Simulation summary

According to MACE-MPA-0 (machine-learned potential), Nb₇Cr (I4/mmm, no. 139) has a c44 of 1.62 GPa, a ν (Hill average) of 0.452, a longitudinal wave velocity of the polycrystalline aggregate of 4.932 km/s, a polycrystalline shear wave velocity of 1.459 km/s and a Debye characteristic temperature from elastic data of 191.3 K.

At the SevenNet-0 (machine-learned potential) level, ScInSe2 (R-3m) shows a c44 of 16.70 GPa, a ν (Hill average) of 0.298, a longitudinal wave velocity of the polycrystalline aggregate of 3.511 km/s, a polycrystalline shear wave velocity of 1.882 km/s and a Debye characteristic temperature from elastic data of 210.8 K.

According to SevenNet-l3i5 (machine-learned potential), Cs4RbCuO2Se (P4/mmm) has a c44 of 5.12 GPa, a ν (Hill average) of 0.331, a longitudinal wave velocity of the polycrystalline aggregate of 2.662 km/s, a polycrystalline shear wave velocity of 1.337 km/s and a Debye characteristic temperature from elastic data of 134.7 K.

At the PET-OMat-S (machine-learned potential) level, ErPt2Zn3 (P6/mmm) shows a c44 of 44.12 GPa, a ν (Hill average) of 0.332, a longitudinal wave velocity of the polycrystalline aggregate of 3.879 km/s, a polycrystalline shear wave velocity of 1.947 km/s and a Debye characteristic temperature from elastic data of 251.4 K.

At the SevenNet-0 (machine-learned potential) level, CaLaFe4Ge4 (P4/mmm) shows a c44 of 25.47 GPa, a ν (Hill average) of 0.292, a longitudinal wave velocity of the polycrystalline aggregate of 3.437 km/s, a polycrystalline shear wave velocity of 1.862 km/s and a Debye characteristic temperature from elastic data of 238.1 K.

According to r2SCAN, silver indium diselenide (AgInSe₂) (R3̄m, no. 166) has a c44 of -32.14 GPa.

At the PBEsol level, TiCo₄Cu (F4̄3m, no. 216) shows a c44 of 96.60 GPa, a largest atomic spin magnetic moment of 1.084 μ_B, a ν (Hill average) of 0.315, a longitudinal wave velocity of the polycrystalline aggregate of 6.112 km/s, a polycrystalline shear wave velocity of 3.174 km/s and a Debye characteristic temperature from elastic data of 469.2 K.

According to SevenNet-l3i5 (machine-learned potential), FePd4In5 (P4/mmm) has a c44 of 29.10 GPa and a ν (Hill average) of 0.455.

According to r2SCAN, ZnIn₂PbAs₄ (I4̄2m, no. 121) (remark: doubtful: differences from other cells or methods may come from unequal k-meshes, smearings or other settings) has a c44 of 38.95 GPa.

At the SevenNet-0 (machine-learned potential) level, VCo₂Pt (P4/mmm, no. 123) shows a c44 of 77.99 GPa, a ν (Hill average) of 0.390, a longitudinal wave velocity of the polycrystalline aggregate of 5.040 km/s, a polycrystalline shear wave velocity of 2.140 km/s and a Debye characteristic temperature from elastic data of 311.7 K.

At the SevenNet-l3i5 (machine-learned potential) level, Zr2PdSi2 (P4/mbm) shows a c44 of 79.72 GPa, a ν (Hill average) of 0.303, a longitudinal wave velocity of the polycrystalline aggregate of 5.779 km/s, a polycrystalline shear wave velocity of 3.071 km/s and a Debye characteristic temperature from elastic data of 396.1 K.

According to PET-MAD-S 1.6 (machine-learned potential), NaSnAs (P6₃mc, no. 186) has a c44 of 19.65 GPa, a ν (Hill average) of 0.237, a longitudinal wave velocity of the polycrystalline aggregate of 3.698 km/s, a polycrystalline shear wave velocity of 2.170 km/s and a Debye characteristic temperature from elastic data of 239.0 K.